| Crystal | Symmetry | Case | Theory | Remark | Result |
|---|---|---|---|---|---|
| α-alumina | - | Zr_{Al}-Ca_{Al} complex, charge -1, spin 1/2, about C3 symmetry, nucleus: O with 4 Al at 1.86 to 1.98 Å, 3.42 Å from the atom with the most spin, mean of 3 alike | PBEsol on HSE06 geometries | - | ¹⁷O isotropic hyperfine coupling constant -7.79 MHz; anisotropic part b of the ¹⁷O hyperfine interaction (A∥ = a_iso + 2b) -0.68 MHz; nuclear quadrupole coupling constant of ¹⁷O 2.11 MHz; spin-up minus spin-down electron count in the atom's Voronoi cell 0.014 electrons |
| initially clean rutile TiO2(110) with 5.2 O atoms per nm² each replaced by 2 Br atoms | - | removal of one surface atom as TiBr4(g), A = 1.15 nm² per surface cell | RPBE//r²SCAN+rVV10 | not checked against measurements; a rebuilt layer, which a real surface needn't reach; an upper bound; sensitive to the slab's thickness | lowest-energy removal cost among the sites examined, any ligands taken off the surface -1.45 eV |
| prereaction complex for gas-phase formation of InFI2 and HF from InF2I and HI by protonolysis | - | 2S+1 = 1 | ωB97X-D3(BJ) | - | separation of the hydrogen and fluorine atoms between which the reaction forms a bond 2.58 Å; H-F MBO (bond formed on reaction) 0.00 |
| tetragonal ZnMgSe2 | P-4m2, no. 115 | Br_{Se}, ordered compound, μ_i set to the pure elements | HSE06 | not checked against measurements | defect formation energy at mid-gap 0.02 eV; ground-state defect charge for E_F − E_V = E_g/2 1 e; defect formation energy at the valence band maximum (q = +1) -1.45 eV |
| O vacancy with added N near the amorphous SiO2/amorphous InGaZnO4 interface | - | 0.3 Å deep in a-SiO2, measured from interface 1 | TASK | one site in one model; a metastable level in HSE06; the defect moves or rebonds away from this site; a nearby site is lower; a lower state of another sort isn't counted; includes a wider rearrangement of the stack; an unsure charge correction; its depth differs with its charge; the same calculation in HSE06 missed its lab check | (+4/+3) charge transition level above the VBM of amorphous InGaZnO4 0.44 eV |
| WZ AlN(0001) between (0001)-oriented ruthenium plates with no voltage across them | - | 8 cation planes thick, hcp Ru strained to fit the film, abrupt single-domain model, with 1/3 N removed for each outermost cation at its top interface, polarized away from the top interface | r²SCAN+rVV10 | not checked against measurements; includes any change in the interface's reconstruction | energy change from the stoichiometric interface (relative to N2 at 0 K, uncorrected) 2.99 eV per N removed |
| pristine Al(111) | - | surface Al atom (bonded to 7 Al, and to C of the adsorbate; 0.4 Å above the adsorbate-free surface's top heavy atom) beside intact adsorbed hexafluoroacetylacetone (enol), adsorbate coverage of 0.91 per nm² | r²SCAN+rVV10 | - | minimum bond distance r_min(Al–Al) 2.79 Å; Al-Al bond length (max) 2.98 Å; length of the Al-C bond to the adsorbed species 2.16 Å |
| the aqueous cleavage of the Si-N bond of Si(OH)3-NHSi(OH)3 (a cluster model of silicon nitride) by HF with H3PO4 | - | 3 further explicit waters, etchant at 1 mol/L, its parts already together, associative path | ωB97M-V/C-PCM//B3LYP-D4 | this method missed its lab check | ΔG_RC relative to isolated reactants (T = 25 °C) 38.6 kJ/mol; Gibbs energy of the addition intermediate at 25 °C measured from the isolated reactants -4.4 kJ/mol; G_rel(TS2) at 25 °C (Si–N bond rupture, isolated reactants = 0) 7.8 kJ/mol; relative Gibbs energy of the post-reaction complex (25 °C, separated reactants as zero) -65.5 kJ/mol |
| (0001) face of 4H-SiC with each surface silicon capped by a single hydrogen atom | - | band of the Si-H stretch of SiH bonded to three C (5 modes per cell) at the reacting site before the step Si-H* + Hf(NMe2)4 → Si-Hf(NMe2)3* + HNMe2, A_cell = 1.0 nm² | r²SCAN+rVV10 | - | ν̃_harm of the band's lowest-wavenumber component 2174 1/cm; upper end of the band's harmonic frequency range 2186 1/cm |
| amorphous In-Zn oxide (In:Zn = 1:3) | - | O atom (bonded to 4 Zn; 3.71 Å from the defect) at interstitial H (charge -1; as a hydroxyl; nearest metals Zn at 2.3 Å, Zn at 2.5 Å, Zn at 2.7 Å, In at 2.7 Å and In at 2.7 Å) | r2SCAN | not checked against measurements; a learned potential made the glass; it may ionize in a larger cell; metals trap two of the electrons, and in HSE06 such forms are almost never as stable as charge +1; without the cell's charged background, about 0.2 eV higher per unit of positive charge; with the core hole its sign may differ | initial-state O 1s core-level shift (CLS) from the mean O binding energy in the defect-free film -0.60 eV; O 1s binding energy shift without final-state effects, relative to the same atom in the absence of the defect -0.12 eV |
| vacuum-separated HfO2 (111) slab containing 6 cation layers and constructed from the monoclinic structure (space group P21/c) | - | La-doped in the first subsurface cation layer, 2 La on Hf sites and 1 oxygen vacancy per 49 Å², unpassivated | one-shot HSE06 on r²SCAN+rVV10 orbitals and geometries | not checked against measurements; the k-mesh can miss a band edge | ionization potential (IP) at the face nearest the dopants 7.04 eV; ionization energy (IE) on the side opposite the dopants 7.93 eV; χ (dopant-side surface) 2.10 eV; electron affinity E_ea of the film face away from the dopants 2.99 eV; calculated band gap (counting any surface states) 4.94 eV |
| aqueous-phase Si–N bond scission in the SiCN cluster model Si(CH3)(NH2)2-NHSiH3 by HF in the presence of H3PO4 | - | 3 extra explicit H2O, [preassociated etchant] = 1 M, associative alternative to the lowest-energy path found | LC-ωPBE-D3(BJ)/SMD//B3LYP-D4 | this method missed its lab check; ωB97M-V's Si-N barriers are far below those from measured etch rates | Gibbs energy of activation at 25 °C taken as the largest increase from the reactants or any preceding minimum 48.1 kJ/mol |